Computed values

ordered TiS₀.₅Se₀.₅Te (P3m1) was studied in OFR2, where its density of states within about 0.2 eV of the Fermi energy equals 0.417 states/eV per atom. Sc₂AlN₃ (Immm) (uniaxial [001] strain of -1.5%) was studied in r2SCAN, where its lowest zone-centre optic mode frequency (negative when imaginary) equals -95.79 cm⁻¹. Within PBEsol, InHOS (P2₁/m) is found to have a cell volume per atom of 15 Å^3/atom. AcLaTl2SeS3 (Pm) was studied in r2SCAN, where its cell volume per atom equals 31 Å^3/atom. Sr₂TlInBr₂Cl₄ (P1) was studied in HSE06, where its calculated band gap equals 4.4 eV. LaAgOSe (P4/nmm) (uniaxial [001] strain of -1%) was studied in r²SCAN+D3(BJ)-ATM, where its strain energy E_s equals 0.390 meV/atom and its uniaxial normal stress (compression negative) equals -0.626 GPa. Nb₃TiC₄ (Cmmm) was studied in PBEsol, where its electrical resistivity at 300 K equals 18 μΩ cm. Within GAM, NaLi₂AsBr₆ (R3̄) (remark: doubtful) is found to have a CBM effective mass of 0.92 m₀.